DFT results

## ZrMoMn (Imma)
DFT (r2SCAN) results
density: 7.91 g/cc
ΔE vs. competing phases: 41 meV/atom
cohesive energy: 4.96 eV per atom
DOS(EF): 0.69 per eV per atom

## TlPd2TiO5 (P-3m1)
DFT (r2SCAN) results
density: 6.15 g/cc
ΔE vs. competing phases: 175 meV/atom
cohesive energy: 4.67 eV per atom
DOS(EF): 0.25 per eV per atom

## bixbyite Ga2O3
r2SCAN+U results
density: 6.26 g/cc
expt.: Ga2O3 (α, corundum, R-3c): density = 6.4666 g/cm³

## SbTeBr (Pnma)
r2SCAN+rVV10 results
density: 5.56 g/cc
ΔE vs. competing phases: 10 meV/atom
cohesive energy: 2.64 eV per atom

## Ti2O3 (C2/c)
r2SCAN+U results
density: 4.40 g/cc
expt.: Ti2O3 (hexagonal, R-3c): density = 4.6 g/cm³ (theoretical density)

## CoMo4S8 (P3m1)
DFT (PBEsol) results
density: 5.33 g/cc
ΔE vs. competing phases: 37 meV/atom
DOS(EF): 0.22 per eV per atom

## W3N5 (Cmcm)
DFT (r2SCAN) results
density: 10.69 g/cc
ΔE vs. competing phases: 163 meV/atom
cohesive energy: 6.34 eV per atom
DOS(EF): 0.18 per eV per atom
expt.: W0.6N (alloy, δ_H^IV, P63): density = 10.63 g/cm³ (film, X-ray density from approximate composition)

## La4CuP4O (C2/m)
r2SCAN+rVV10 results
density: 5.44 g/cc
ΔE vs. competing phases: 85 meV/atom
cohesive energy: 5.63 eV per atom
DOS(EF): 0.03 per eV per atom

## ScNiAs (Pnma)
r2SCAN+rVV10 results
density: 6.59 g/cc
cohesive energy: 5.17 eV per atom
DOS(EF): 0.049 per eV per atom

## Sc2Re (P-3m1)
DFT (r2SCAN) results
density: 7.26 g/cc
ΔE vs. competing phases: 46 meV/atom
cohesive energy: 5.34 eV per atom
DOS(EF): 0.84 per eV per atom

## Cu6Sn (R-3m)
DFT (r2SCAN) results
density: 8.89 g/cc
ΔE vs. competing phases: 118 meV/atom
cohesive energy: 3.69 eV per atom
DOS(EF): 0.20 per eV per atom

## Ba2GaO3 (P-1)
DFT (r2SCAN) results
density: 5.74 g/cc
ΔE vs. competing phases: 14 meV/atom
cohesive energy: 5.11 eV per atom

## Ba2SmMgN3 (Cm)
DFT (r2SCAN) results
density: 5.49 g/cc

## Ti2Co3RuIn2 (Pn-3m)
DFT (r2SCAN) results
density: 8.67 g/cc
ΔE vs. competing phases: 60 meV/atom
cohesive energy: 4.62 eV per atom
DOS(EF): 0.33 per eV per atom

## Y2TiN2 (Pbcm)
DFT (r2SCAN) results
density: 5.51 g/cc
cohesive energy: 6.06 eV per atom
DOS(EF): 0.233 per eV per atom

## ZrNbAl (Pmmm)
DFT (r2SCAN) results
density: 6.24 g/cc
ΔE vs. competing phases: 40 meV/atom
cohesive energy: 5.58 eV per atom
DOS(EF): 0.92 per eV per atom